InGa2Al3P6 (Pm); r2SCAN (remark: without LO-TO splitting); highest phonon wavenumber at q = 0 (without LO–TO splitting) 445 cm-1